{"compound": "brownmillerite-type dicalcium aluminate", "system": "Al-site C (CAl) (4-fold site), 1 in 8", "method": "DFT (r2SCAN)", "net spin moment of the cell [μB]": 1, "largest spin moment on one atom [μB]": 0.246}
{"compound": "Ge2N2O", "space_group": "Cmc21, orthorhombic", "system": "Ge-site Re (ReGe), 25% Re", "method": "MS1", "net spin moment of the cell [μB]": 1, "largest spin moment on one atom [μB]": 0.746}